H-terminated Si(100)-(2×1) (one H per dimer atom), one impact of a neutral 25 eV Ar atom, incident along the normal, on a line that passes 0.35 Å from H 1.4 Å above the top and 0.28 Å from Si at the top, slab at 0 K, depths below the host's highest atom, negative above it / r²SCAN molecular dynamics (remark: one trajectory, not a mean) / slab KE at t = 394.8 fs: 5.47 eV